Formula & Symmetry & Case & Functional & Lattice thermal conductivity [W/(m K)] & Isotopically pure lattice thermal conductivity [W/(m K)] & Lattice thermal conductivity in 100 nm grains [W/(m K)] & Lattice thermal diffusivity [mm²/s] & Isochoric heat capacity [MJ/(m³ K)] & Heat capacity weighted anharmonic linewidth percent of frequency \\
\hline
Li2Fe(SO4)2 & P21/c & at 300 K & r2SCAN+U & 2.3 & 2.3 & 2.0 & 1.0 & 2.29 & 3.4 \\
La4Ga2O9 & P21/c & at 300 K & r2SCAN & 1.7 & 1.7 & 1.3 & 0.82 & 2.08 & 4.0 \\
LiSi2B & P42/nmc, tetragonal & at 300 K & r2SCAN & 14 & 14 & 8.4 & 5.8 & 2.38 & 0.92 \\
Li2GeF6 (lithium hexafluorogermanate) & P321, trigonal & at 300 K & r2SCAN & 2.3 & 2.3 & 2.0 & 0.70 & 3.21 & 6.0 \\